Calculated properties

Task: estimate the detailed balance with unit sticking on rev-vdW-DF2 result for the H2–MoSi2(110) adsorption system (tetragonal substrate, molybdenum/silicon surface termination) (remark: this method missed its lab check on binding energies).
Answer: log10 of the desorption rate constant in s⁻¹ (200 °C) 8.6, log10 of the desorption rate constant in s⁻¹ (300 °C) 9.6 and log10 of the desorption rate constant in s⁻¹ (400 °C) 10.3

Task: estimate the detailed balance with unit sticking on rev-vdW-DF2 result for Al(CH3)Cl2 adsorbed on the Mo (111) facet (remark: this method missed its lab check on binding energies).
Answer: log10 of the desorption rate constant in s⁻¹ (200 °C) -19.2, log10 of the desorption rate constant in s⁻¹ (300 °C) -12.8 and log10 of the desorption rate constant in s⁻¹ (400 °C) -8.3

Task: estimate the detailed balance with unit sticking on rev-vdW-DF2 result for CH3CCH adsorbed on Ni(111) (remark: this method missed its lab check on binding energies).
Answer: log10 of the desorption rate constant in s⁻¹ (200 °C) -11.2, log10 of the desorption rate constant in s⁻¹ (300 °C) -6.2 and log10 of the desorption rate constant in s⁻¹ (400 °C) -2.8

Task: estimate the detailed balance with unit sticking on r²SCAN+rVV10//rev-vdW-DF2 result for SiF4 adsorbed at the Ru/Si-terminated (110) face of CsCl-type RuSi (remark: the same calculation in rev-vdW-DF2 missed its lab check on binding energies).
Answer: log10 of the desorption rate constant in s⁻¹ (200 °C) 12.4, log10 of the desorption rate constant in s⁻¹ (300 °C) 12.7 and log10 of the desorption rate constant in s⁻¹ (400 °C) 12.9